Computed values

Calculations on tetragonal Ca-Pt-Ga-Sn compound CaPt2GaSn in P4/nmm, tetragonal with N12-SX yield a density of states within about 0.2 eV of the Fermi level of 0.449 states/eV per atom.
Calculations on trigonal Co-Ni-Pd compound Co2NiPd3 in P3m1, trigonal (at the lattice parameters of Co2NiCu3) with MGGAC yield a density of states within about 0.2 eV of the Fermi level of 0.873 states/eV per atom, a spin polarisation near the Fermi level of -65.51 % and a largest spin moment on one atom of 2.030 μB.
With MS-PBEl, we obtain for cubic Hf-Cu-Zn compound HfCu4Zn in F-43m, cubic (-1% axial strain in the [110] direction) a density of states within about 0.2 eV of the Fermi level of 0.183 states/eV per atom.
With r2SCAN meta-GGA, we obtain for ScFeSb in P63mc a density of states within about 0.2 eV of the Fermi level of 0.534 states/eV per atom, a spin polarisation near the Fermi level of -80.25 % and a largest spin moment on one atom of 2.252 μB.
With BLYP, we obtain for tetragonal Ba2SrInO (barium strontium indium oxide) in P4/mmm, tetragonal a density of states within about 0.2 eV of the Fermi level of 0.733 states/eV per atom.
With DFT (PBEsol), we obtain for tetragonal Re8Ge (rhenium germanide) in I4/mmm, tetragonal a density of states within about 0.2 eV of the Fermi level of 0.722 states/eV per atom, a shear modulus (Hill average) of 111.6 GPa, a Young's modulus (Hill average) of 299.3 GPa, an elastic constant C11 of 410.2 GPa, an elastic constant C12 of 299.1 GPa and an elastic constant C13 of 235.7 GPa.
With OFR2, we obtain for W2RuPd2Si4 in P3m1 (on the lattice of W2RuNi2Si4) a density of states within about 0.2 eV of the Fermi level of 0.412 states/eV per atom.
Calculations on monoclinic ordered Zn4Al0.5Ga0.5 in C2/m, monoclinic (-1.5% equibiaxial strain in (001), other strain components zero) with DFT (PBEsol) yield a density of states within about 0.2 eV of the Fermi level of 0.285 states/eV per atom and a mean in-plane stress, positive in tension of -3.156 GPa.
Calculations on cubic Nb-Cu compound NbCu2 in Fd-3m, cubic with r²SCAN+SOC (remark: doubtful: the run may have ended in a false, metastable or unconverged electronic or spin state) yield a density of states within about 0.2 eV of the Fermi level of 1.576 states/eV per atom and a largest spin moment on one atom of 0.001 μB.
With HSE06 hybrid DFT, we obtain for tetragonal Cr-Co-Pd compound CrCoPd6 in P4/mmm, tetragonal (remark: not the ground state) a density of states within about 0.2 eV of the Fermi level of 0.585 states/eV per atom, a spin polarisation near the Fermi level of -50.75 % and a largest spin moment on one atom of 3.597 μB.
With AM05, we obtain for CaSc2Pt3 in P4/mmm a density of states within about 0.2 eV of the Fermi level of 0.551 states/eV per atom.
Calculations on trigonal Ti2NbSSe5 in P3m1, trigonal (+1% equibiaxial strain in (0001)) with r2SCAN meta-GGA yield a density of states within about 0.2 eV of the Fermi level of 0.416 states/eV per atom.
Calculations on Y2Pt3Pd3 in Pmmm with HSE06 hybrid DFT yield a density of states within about 0.2 eV of the Fermi level of 0.291 states/eV per atom.
Calculations on trigonal HfTi2C2 (hafnium titanium carbide) in P3m1, trigonal (under 5 GPa) with MN15-L yield a density of states within about 0.2 eV of the Fermi level of 0.308 states/eV per atom.
With HSE06 hybrid DFT, we obtain for CaYCo2Al in Imm2 (remark: doubtful: it relaxed to a cell whose proportions differ from the given one's by over 8%) a density of states within about 0.2 eV of the Fermi level of 0.470 states/eV per atom, a shear modulus (Hill average) of 32.50 GPa, a Young's modulus (Hill average) of 85.78 GPa, a Poisson's ratio (Hill average) of 0.320, a longitudinal speed of sound in a polycrystal of 4.997 km/s and a transverse speed of sound in a polycrystal of 2.573 km/s.
Calculations on trigonal LaRh2O6 (lanthanum rhodium oxide) in P-31m, trigonal (+1.2% equibiaxial strain in (10-10)) with r2SCAN meta-GGA yield a density of states within about 0.2 eV of the Fermi level of 0.280 states/eV per atom, a spin polarisation near the Fermi level of -82.60 %, a largest spin moment on one atom of 0.815 μB, an energy relative to the unstrained cell of 1.869 meV/atom and a mean in-plane stress, positive in tension of 2.094 GPa.
With WC, we obtain for cubic W-Mn-Fe-Ga compound WMnFeGa in F-43m, cubic a density of states within about 0.2 eV of the Fermi level of 0.165 states/eV per atom and a mean Fermi velocity of 3.018 10⁵ m/s.
Calculations on NbSn2S2Se4 in P3m1 (-1.2% biaxial strain in the (0001) plane) with WC yield a density of states within about 0.2 eV of the Fermi level of 0.536 states/eV per atom.
Calculations on tetragonal Ti-Fe-Al compound TiFe3Al2 in P4/mmm, tetragonal (-1.2% equibiaxial strain in (001)) with DFT (PBEsol) yield a density of states within about 0.2 eV of the Fermi level of 0.979 states/eV per atom, a spin polarisation near the Fermi level of -50.24 %, a largest spin moment on one atom of 0.933 μB, a magnetocrystalline anisotropy (positive for an easy axis) of 0.005 meV/atom, a magnetocrystalline anisotropy per volume (positive for an easy axis) of 0.066 MJ/m³ and an orbital moment of the most magnetic element of 0.029 μB.
With DFT-LDA, we obtain for trigonal Ni3CoSiGe in P3m1, trigonal (under 9 GPa) a density of states within about 0.2 eV of the Fermi level of 0.526 states/eV per atom.
With OFR2, we obtain for Ta2Ag3 in I4/mmm a density of states within about 0.2 eV of the Fermi level of 0.740 states/eV per atom.
With HSEsol, we obtain for rhombohedral W-Al compound WAl5 in R32, rhombohedral a density of states within about 0.2 eV of the Fermi level of 0.253 states/eV per atom.
With r²SCAN+rVV10, we obtain for hexagonal CdSiN2 in P-6m2, hexagonal (at the lattice parameters of ZnSiN2) a density of states within about 0.2 eV of the Fermi level of 0.336 states/eV per atom and a mean Fermi velocity of 5.834 10⁵ m/s.
Calculations on SnPt2S2Se4 in P3m1 (-0.75% uniaxial strain along [0001]) with DFT-LDA yield a density of states within about 0.2 eV of the Fermi level of 0.119 states/eV per atom.